DFT results

We ran r2SCAN+rVV10 on Au1 Cr1 Se2 (No. 160) (remark: doubtful: the gap is so narrow that the bands may be inverted) and found that its orientationally averaged effective hole mass (harmonic average) is 0.342 m_e.

We ran DFT (PBEsol) on Ba1 Hf1 S3 (No. 167) and found that its orientationally averaged effective hole mass (harmonic average) is 0.294 m_e.

When Rb2ZnGeS4 (I-42m) is calculated with rSCAN, the orientationally averaged effective hole mass (harmonic average) is 0.857 m_e.

We ran AM05 on Al1 Au1 Se2 (No. 166) and found that its orientationally averaged effective hole mass (harmonic average) is 0.513 m_e.

When ordered Na$_{0.5}$K$_{0.5}$H (No. 160) is calculated with DFT (PBEsol), the orientationally averaged effective hole mass (harmonic average) is 1.167 m_e.

When Ba1 Sb2 Sr2 (No. 164) is calculated with DFT (PBEsol), the orientationally averaged effective hole mass (harmonic average) is 0.246 m_e, the G$_{Hill}$ is 14.77 GPa, the isotropic Young's modulus in the Voigt–Reuss–Hill (VRH) scheme is 37.92 GPa, the elastic stiffness coefficient c$_{11}$ is 58.33 GPa and the elastic stiffness coefficient c$_{12}$ is 23.46 GPa.

We ran DFT (PBEsol) on Ca1 Cs1 Sb1 (No. 129) and found that its orientationally averaged effective hole mass (harmonic average) is 2.526 m_e, its G$_{Hill}$ is 9.56 GPa, its isotropic Young's modulus in the Voigt–Reuss–Hill (VRH) scheme is 24.50 GPa, its elastic stiffness coefficient c$_{11}$ is 37.92 GPa and its elastic stiffness coefficient c$_{12}$ is 6.30 GPa.

We ran r2SCAN meta-GGA on Cd1 Cs1 Na1 O2 (No. 12) and found that its orientationally averaged effective hole mass (harmonic average) is 1.527 m_e.

When ZnAu2GeS2Se2 (C2) is calculated with DFT (PBEsol) (remark: doubtful: the gap is so narrow that the bands may be inverted), the orientationally averaged effective hole mass (harmonic average) is 0.159 m_e.

We ran BEEF-vdW on GaAl4P5 (I-4) and found that its orientationally averaged effective hole mass (harmonic average) is 0.337 m_e.

When Ac1 Rb2 S2 Te2 Y1 (No. 10) is calculated with r2SCAN meta-GGA, the orientationally averaged effective hole mass (harmonic average) is 0.467 m_e, the ω$_{max}$(Γ) of the simulation cell is 217.5 cm-1 and the excess enthalpy over a mechanical mixture of P2/m Rb$_{2}$AcYTe$_{4}$ and P2/m Rb$_{2}$AcYS$_{4}$ is 41.43 meV/atom.

We ran HSE06 hybrid DFT on ordered Zn$_{0.5}$Hg$_{0.5}$S$_{0.25}$Se$_{0.5}$Te$_{0.25}$ (No. 25) (remark: doubtful) and found that its orientationally averaged effective hole mass (harmonic average) is 0.175 m_e.

We ran DFT (PBEsol) on Ag1 Br1 K2 O1 (No. 123) (remark: doubtful) and found that its orientationally averaged effective hole mass (harmonic average) is 1.375 m_e.

When AuGeAs (R3m) is calculated with r2SCAN meta-GGA, the orientationally averaged effective hole mass (harmonic average) is 0.216 m_e.

When Al1 As1 Ga2 P2 (No. 156) is calculated with r2SCAN meta-GGA, the orientationally averaged effective hole mass (harmonic average) is 0.247 m_e.

We ran r2SCAN meta-GGA on ordered In$_{0.75}$Ga$_{0.25}$Te$_{0.25}$S$_{0.75}$ (No. 6) and found that its orientationally averaged effective hole mass (harmonic average) is 1.806 m_e.

We ran DFT-LDA on Cl4 Cs2 I2 Sn1 (No. 139) and found that its orientationally averaged effective hole mass (harmonic average) is 0.928 m_e.

We ran r2SCAN+D3(BJ) on B1 Br2 K1 O3 Zn2 (No. 155) and found that its orientationally averaged effective hole mass (harmonic average) is 2.084 m_e.

We ran DFT (PBEsol) on F6 Pb2 Sr1 (No. 71) (remark: doubtful) and found that its orientationally averaged effective hole mass (harmonic average) is 2.920 m_e.

We ran HSE06 hybrid DFT on Ag2 Al1 F6 Na1 (No. 148) (remark: doubtful) and found that its orientationally averaged effective hole mass (harmonic average) is 5.049 m_e.

We ran DFT-LDA on Cd2 S1 Se4 Te1 Zn4 (No. 1) and found that its orientationally averaged effective hole mass (harmonic average) is 0.193 m_e and its excess enthalpy over a mechanical mixture of Cm CdZn$_{2}$SSe$_{2}$ and Cm CdZn$_{2}$TeSe$_{2}$ is 6.849 meV/atom.

We ran r2SCAN meta-GGA on NaAu3TiS4 (P-43m) and found that its orientationally averaged effective hole mass (harmonic average) is 0.480 m_e.

When Al1 Mg1 Rh1 Ti1 (No. 216) is calculated with DFT (PBEsol), the orientationally averaged effective hole mass (harmonic average) is 1.039 m_e, the G$_{Hill}$ is 64.61 GPa, the isotropic Young's modulus in the Voigt–Reuss–Hill (VRH) scheme is 168.0 GPa, the elastic stiffness coefficient c$_{11}$ is 182.1 GPa and the elastic stiffness coefficient c$_{12}$ is 118.9 GPa.

We ran r2SCAN meta-GGA on B1 In1 N4 Sc2 (No. 160) and found that its orientationally averaged effective hole mass (harmonic average) is 0.610 m_e.

When Cl5 Fr2 Na3 (No. 12) is calculated with r2SCAN meta-GGA (remark: doubtful), the orientationally averaged effective hole mass (harmonic average) is 3.837 m_e.

When As2 Bi1 P1 S6 (No. 6) is calculated with rVV10 (remark: doubtful: two programs disagree under rVV10), the orientationally averaged effective hole mass (harmonic average) is 1.469 m_e.

When ordered MgAgGaSe$_{0.5}$S$_{2.5}$ (No. 1) is calculated with r2SCAN+D3(BJ) (remark: doubtful), the orientationally averaged effective hole mass (harmonic average) is 1.115 m_e.

When ordered Na$_{0.5}$Li$_{0.5}$CuBr$_{2}$ (No. 23) is calculated with DFT (PBEsol) (remark: doubtful: it relaxed to a cell whose proportions differ from the given one's by over 8%), the orientationally averaged effective hole mass (harmonic average) is 0.954 m_e, the G$_{Hill}$ is 3.50 GPa, the isotropic Young's modulus in the Voigt–Reuss–Hill (VRH) scheme is 9.67 GPa, the Poisson's ratio (Voigt–Reuss–Hill average) is 0.382 and the isotropic aggregate V$_{P}$ is 2.134 km/s.

When ordered ScOI$_{0.75}$Br$_{0.25}$ (No. 8) is calculated with rVV10, the orientationally averaged effective hole mass (harmonic average) is 0.687 m_e, the G$_{Hill}$ is 19.20 GPa, the isotropic Young's modulus in the Voigt–Reuss–Hill (VRH) scheme is 49.38 GPa, the ω$_{max}$(Γ) of the simulation cell is 557.3 cm-1 and the Poisson's ratio (Voigt–Reuss–Hill average) is 0.286.

We ran r2SCAN+rVV10 on ordered GaSi$_{0.25}$Ge$_{0.75}$Te (No. 8) and found that its orientationally averaged effective hole mass (harmonic average) is 0.200 m_e, its ω$_{max}$(Γ) of the simulation cell is 395.3 cm-1 and its excess enthalpy over a mechanical mixture of R$\bar{3}$m GaGeTe and R$\bar{3}$m GaSiTe is 0.686 meV/atom.

When Ba1 In2 Se2 Te2 (No. 66) is calculated with vdW-DF3-opt1, the orientationally averaged effective hole mass (harmonic average) is 0.734 m_e.

We ran SCAN+rVV10 on Ga1 Li2 Te4 Tl1 (No. 82) and found that its orientationally averaged effective hole mass (harmonic average) is 0.381 m_e.